DFT results

Q: What does r²SCAN give for interstitial As (As_i) in Zn2SnO4 (P4122) (remark: the guest may have taken a host atom's site)?
A: The Bader charge of the As atom (defect charge +5) is 2.82 e.